Mg2Al2Se5 [P-3m1, No. 164], substitutional tin impurity at the aluminum site, 1 of 8 replaced; r2SCAN+D3(BJ) (remark: doubtful: the moment doesn't fit the electron count, so bands are partly filled on this k-mesh); total magnetic moment per cell: 0.556 μB; maximum spin magnetic moment on a single atom: 0.121 μB
Y2Ag2TeS3 [Cm, No. 8]; PBEsol; longitudinal wave velocity of the polycrystalline aggregate: 4.270 km/s; polycrystalline transverse sound velocity: 2.239 km/s; Debye temperature from elastic constants: 263.8 K